DFT results

When Hf5S6Se4 in P-3m1 (ordering with P-3m1 symmetry, 20% of pairs unlike) is calculated with PET-MAD-S 1.6+D3(BJ) (machine-learned potential), the cell volume per atom is 23.4 Å³ per atom. When Ga3Nb in I4/mmm (at p = 5 GPa) is calculated with GGA-PBE, the DOS near EF (about ±0.2 eV) is 0.158 states/eV per atom and the average band velocity magnitude at EF is 3.486 10⁵ m/s. We ran vdW-DF on Ba2O6SnTi in P4/mmm (at p = 8 GPa) and found that its cell volume per atom is 13.7 Å³ per atom. We ran GGA-PBE on theta-Al2O3 (-1.6% equibiaxial strain in (001)) and found that its average electron effective mass is 0.38 m₀.